(010) Cd2 Hg1 O3 surface [No. 44], film thickness 21.7 Å; DFT-PBEsol; electron affinity χ: 5.73 eV